Calculated properties

Formula, Symmetry, Case, Functional, Remark, Result
Ba2OSe, "Pmn2_1, No. 31", H_i center, HSE06, -, (+/−) CTL above the VBM 2.17 eV; (+/−) CTL below the CBM 0.73 eV
Ca2Pt6B (110), "Fm-3m, No. 225", "top layer 2 Pt, then Ca2Pt2B", r2SCAN, -, surface energy γ 1.64 J m⁻²
La3Ni4Ga2 (100), "C2/m, No. 12", "top layer Ni, then La", r2SCAN, -, workfunction 2.92 eV
Hf2(CN2)N2, "P-3m1, No. 164", "V_N center, 2d (1/3, 2/3, z) with z = 0.61", r²SCAN with HSE06 band edges, further charges may be stable, "zero-phonon line for electron capture in charge state +2 2.05 eV; relaxation energy E_rel (electron capture, initial charge +2) 0.66 eV; avg. phonon energy (e⁻ capture at q = +2) 49 meV; lower bound on the electron–phonon coupling strength (Huang–Rhys S) for electron capture at defect charge +2 13.4; classical NMP barrier (e⁻ capture, initial charge state +2) 0.73 eV; peak photon energy emitted if electron capture by the +2 charge state is radiative 1.39 eV"
Y2Se2S (011), "Immm, No. 71", "top layer Se, then Y", r²SCAN+rVV10, -, direction-averaged surface stress (tensile positive) 0.2 N/m
La2O2(O2), "C2/m, No. 12", "(11-1) surface plane, top layer O, then O and La", r2SCAN, -, out-of-plane displacement of outer oxygen atoms (positive away from the slab centre) -0.19 Å
α-aluminium oxide, "R-3c, No. 167", Ti_Al–Si_Al, HSE06, -, (2+/+) CTL above the VBM 3.59 eV; (2+/+) CTL below the CBM 4.52 eV; (+/0) CTL above the VBM 5.81 eV; (+/0) CTL below the CBM 2.30 eV; (0/−) CTL above the VBM 7.15 eV; (0/−) CTL below the CBM 0.96 eV
BaRu2Al9, "P6/mmm, No. 191", "Ba vacancy hopping, path: the easiest", r²SCAN on a learned potential's paths, -, activation barrier for hopping 1.80 eV